Simulation summary

LDA on r²SCAN+rVV10 geometries predicts that a ferroelectric o-phase (Pca21) Hf0.5Zr0.5O2 (001) layer between two grounded Ti-terminated TiN (111) contacts (8 cation planes thick, ordered alloy, rock-salt TiN strained to fit the film, abrupt single-domain model, polarization counted from cubic fluorite, with 1/2 O removed and 1/2 F added for each outermost cation at its top interface, polarized toward the top interface) (remark: not checked against measurements; the reference film became distorted at an interface) has a shift in the top-electrode electron injection barrier, referenced to the stoichiometric interface of 0.34 eV.
PBEsol on HSE06 geometries predicts that the gold-indium pair (AuSi–InSi) in diamond cubic Si (Fd-3m, No. 227) (charge 0, spin 1, about C3v symmetry, nucleus: Si with 3 Si at 2.33 to 2.35 Å and 1 In at 2.54 Å, 4.26 Å from the atom with the most spin, mean of 3 alike) (remark: the ground state is unsure) has a net spin within the atom's Voronoi cell of 0.044 electrons.
r²SCAN predicts that AlN (P63mc) with O on 2.78% of the N sites (1.3×10²¹ cm⁻³) (periodic array of neutral dopants, at the undoped r2SCAN lattice) (remark: not checked against measurements) has a shift of the Fermi level relative to the conduction band edge due to spin-orbit coupling (rigid-band undoped host, same electron count) of 0.000 eV.
HSE06 ΔSCF on r²SCAN+rVV10 geometries gives a Cl atom (in ClF, which has no bond to the surface; bonded to F; accepting an H bond from O) of reacted ClF3 (split into ClF2 (on La) and F (on La)) on hexagonal La2O3(0001) hydroxylated to 10.0 OH groups/nm² (surface concentration Γ = 0.83 nm⁻²) (remark: its lab check passed, but had no case like this; one of several forms of this termination; the surface is metastable, as it has a lower form; other products may be lower; a little less sure, as it converged slowly) a Cl 2p3/2 binding energy (referenced to the vacuum level of the adsorbate-free surface, calibrated to one measured line) of 205.06 eV.
r²SCAN+rVV10 gives a gain peak (mostly the antisymmetric C-H stretch of CH2 bonded to C and Ru) in the infrared difference spectrum (after less before, reacting groups only, field normal to the surface, 20 cm-1 line width) of the step O-H* + Ru(EtCp)(dmpd) → O-Ru(dmpd)* + EtCpH (dmpd = 2,4-dimethylpentadienyl) on α-cristobalite SiO2(101) surface with 4.9 single silanol groups per nm² (supercell cross-section 1.6 nm²) (remark: such values missed their lab check in r2SCAN+rVV10; the product may have lower forms) a harm. freq. of 3150 cm⁻¹.
HSE06 ΔSCF on r²SCAN geometries gives the silicon-tantalum pair (SiHf–TaHf) in HfZrO4 (Pc, No. 7) (polar orthorhombic phase, Hf and Zr in alternate (001) planes, charge -1, atom: O with 1 Ta at 1.93 Å, 2 Zr at 2.12 to 2.22 Å and 1 O at 2.44 Å, 1.9 Å from the defect) (remark: such values missed their lab check) an O 1s binding energy shift with respect to the corresponding site in the pristine bulk of -0.67 eV and an O 1s core-level binding energy shift relative to the average over O sites in the perfect crystal of -0.42 eV.
DLPNO-CCSD(T)/CBS//B3LYP-D4 plus ωB97M-V/SMD solvation gives the aqueous cleavage of the Si-As bond of SiF3-AsH2 (a cluster model of arsenic-doped silicon) by HF (1 M etchant, 3 more waters treated explicitly, associative channel) (remark: this method missed its lab check; a structure keeps a stray imaginary mode) a Gibbs free energy of the product complex relative to the separated reactants at 25 °C of -66.7 kJ/mol.
RPBE predicts that a single ruthenium adatom on a pseudomorphic copper monolayer on ruthenium (0001) (remark: not checked against measurements; the adatom is metastable, as it's lower once it enters or rearranges the surface; it may sink or react before it hops; it's partly embedded in the top layer; the added element's arrangement is assumed) has a hopping barrier along the easiest diffusion direction of 0.436 eV.
B3LYP-D4/C-PCM gives the first transition state in the aqueous cleavage of the Ge-O bond of Ge(OH)3-OSiH3 (a cluster model of SiGe's oxide) by HF (no further explicit waters, etchant at 1 mol/L, associative path; at this point: Ge-F forms and H transfer) a Ge-O bond distance (bond to the leaving group) of 1.758 Å, an abs(ν_imag) of 331 cm⁻¹, a length of the forming Ge–F bond of 2.354 Å and a ∠(forming bond, bond to LG) of 165 °.
PBE0-D3(BJ)/SMD//B3LYP-D4 gives Si–O bond cleavage in SiH(GeH3)2-OH (a cluster model of SiGe) by F⁻ in aqueous solution (1 M etchant, 3 more waters treated explicitly, associative channel) (remark: this method missed its lab check) a reactant-complex free energy at 25 °C, referenced to the free reactants of 16.6 kJ/mol, a ΔG‡(TS1) vs. separated reactants (Si–F formation, 25 °C) of 43.9 kJ/mol, a relative Gibbs energy of the intermediate adduct (25 °C, separated reactants taken as zero) of 29.7 kJ/mol and a Gibbs free energy of the product complex relative to the separated reactants at 25 °C of 90.3 kJ/mol.
PBEsol on HSE06 geometries gives S on N's site next to a vacancy of Al in wurtzite AlN (P63mc) (charge +1, spin 3/2, about Cs symmetry, nucleus: S with 3 Al at 2.26 to 2.30 Å, part of the defect, 2.93 Å from the atom with the most spin) (remark: the ground state is unsure) a CQ(³³S) of -6.18 MHz and a net spin within the atom's Voronoi cell of 0.219 electrons.
RPBE//rev-vdW-DF2 predicts that the reaction Ir(MeCp)(cod)* → Ir(cyclo[C(CH2)CHCHCHCH])(cod)* + H* on Ir(100) (cod: 1,5-cyclooctadiene) (remark: this method puts whole depositions too far uphill; an adsorbate's ring lies on the surface, and has nearly left its metal) has a ΔrE for separately adsorbed species of -1.94 eV.
r²SCAN+rVV10//rev-vdW-DF2 predicts that the reaction Rh(C2H4)2(acac)* → Rh(C2H4)(acac)* + C2H4* on Rh(100) (acac: acetylacetonate) (remark: this method puts whole depositions too far uphill) has a ΔrE for separately adsorbed species of -0.93 eV.
r²SCAN+rVV10 gives a gain peak (mostly the C-O stretch of CO bonded to Mo; the lower in wavenumber of 2 such) in the infrared difference spectrum (after less before, reacting groups only, field normal to the surface, 20 cm-1 line width) of the step Mo(CO)6 → Mo(CO)5* + CO* on pristine W(110) slab (supercell cross-section 1.1 nm²) (remark: such values missed their lab check in r2SCAN+rVV10; the product may have lower forms) a harm. freq. of 2016 cm⁻¹.
ωB97M-V/C-PCM//B3LYP-D4 gives the aqueous cleavage of the Ge-Si bond of Ge(SiH3)(OH)2-SiH3 (a cluster model of SiGe) by water (6 further explicit waters, in pure water, direct path with no adduct) (remark: this method missed its lab check; ωB97M-V's barriers for Ge and SiGe are far above those from measured etch rates) an activation free energy at 25 °C (largest rise from the reactants or any earlier minimum) of 157.2 kJ/mol and a log10(k_Eyring/s⁻¹) per bond at 25 °C in pure water of -14.7.
rev-vdW-DF2 gives the elementary step MoI4* → MoI3* + I* on H-covered Mo(110) with 10.7 preadsorbed H atoms per nm² (cell cross-section 1.12 nm^2) (remark: this method missed its lab check on clean surfaces' barriers; the barrier may be too high, as the path starts above the reactants' lowest state; any barrier to entering the layer is left out) an apparent activation barrier, referenced to the gas-phase reactant of -4.91 eV.
rev-vdW-DF2//r²SCAN+rVV10 gives the reaction O-H* + GeF4 → O-GeF3* + HF (first ligand exchange) on hydroxylated α-Al2O3(0001), with 15.3 bridging OH per nm² (slab area 1.37 nm² per cell) (remark: r2SCAN+rVV10 missed its lab check on barriers) an activation energy barrier relative to an intermediate state of 0.49 eV, a saddle-point energy relative to the reactant asymptote of -0.93 eV and a reverse activation barrier from an intermediate of 0.30 eV.
HSE06 on r²SCAN geometries predicts that an O atom (bonded to 1 In and 3 Zn; 2.95 Å from the defect) at an O vacancy holding two H (charge +2; as one H on metal and a hydroxyl; the missing O was bonded to 4 Zn; nearest metals Zn at 1.9 Å, Zn at 2.0 Å, Zn at 2.2 Å, Zn at 2.4 Å and Zn at 2.7 Å) in a-InZnO (In:Zn = 1:5) (remark: such values missed their lab check; a learned potential made the glass) has a C_Q(¹⁷O) of 3.06 MHz.
PBEsol at r²SCAN's lattice predicts that the aluminum-hydrogen pair (Al_Sc–H_i) in cubic Sc2O3 (charge +1, C1 symmetry, local vibrational mode: the 2nd highest of 3, a bend or wag of H across its bond to O) has a harm. freq. of 1074 cm⁻¹.
r²SCAN ΔSCF on r²SCAN+rVV10 geometries predicts that a surface In atom (bonded to 3 As, and to I of the adsorbate; 0.3 Å below the adsorbate-free surface's top heavy atom) beside reacted SiH2I2 (split into H2ISi (on As) and I (on In)) on bare In0.5Ga0.5As(110) surface (surface concentration Γ = 0.69 nm⁻²) (remark: its lab check passed, but had no case like this; the alloy is an ordered stand-in; its calibration, in a metal, may not carry over; other products may be lower) has an In 3d5/2 binding energy (referenced to the vacuum level of the adsorbate-free surface, calibrated to one measured line) of 449.22 eV.
PBEsol ΔSCF on r²SCAN+rVV10 geometries predicts that a Cl atom (in Cl2MoO; bonded to Mo, and to Ti of the surface; Cl-Mo 2.44 Å, Cl-surface Ti 2.58 Å) of reacted MoOCl4 (split into Cl2Mo (on Si and Ti), O (on Si and Ti) and 2 × Cl (on Ti)) on clean C54 TiSi2(001) surface (surface concentration Γ = 0.64 nm⁻²) (remark: its lab check passed, but had no case like this; the thin slab distorts; the surface is metastable, as it has a lower form; other products may be lower) has a binding energy of the Cl 2p3/2 photoemission line (zero at the Fermi level, calibrated using one measured line) of 198.40 eV.
HSE06 gives C on N's site in wurtzite InN (P63mc) (neutral, 1 unpaired electron) (remark: rough, as its electronic state depends on the k-points) a distance between C and its 4th closest In neighbour of 2.21 Å and a C–In stretching force constant for the 4th nearest In atom of 4.3 eV/Å².
BEEF-vdW on rev-vdW-DF2 geometries gives an ordered monolayer of the amine C8H19N (R-NH2 → RNH2*, R = octyl) on pristine (111) facet of Pd (areal density 5.09 nm⁻², 1-molecule supercell) (remark: not checked against measurements; r2SCAN+rVV10's magnetism here may be an artefact) a reaction energy per molecule relative to the uncoated surface and gas-phase molecules (negative = favorable) of -0.81 eV and a Φ_bare of 5.48 eV.
r²SCAN gives the calcium-hydrogen pair (Ca_La–H_i) in rhombohedral perovskite LaAlO3 (in the q = 0 charge state) a partial charge q from Bader analysis of one O atom 1.9 Å away from the defect center, the lower in signed value of 2 types there of -1.56 e, a Bader charge of one O atom 1.9 Å from the defect center (higher value of the 2 types at that distance) of -1.50 e, a Bader charge on a single O atom at 2.3 Å from the defect centre of -1.57 e, a Bader charge on a single O atom at 2.6 Å from the defect centre of -1.56 e, a Bader charge on a single Al atom at 2.7 Å from the defect centre of 2.51 e and a Bader charge on a single O atom at 2.7 Å from the defect centre of -1.56 e.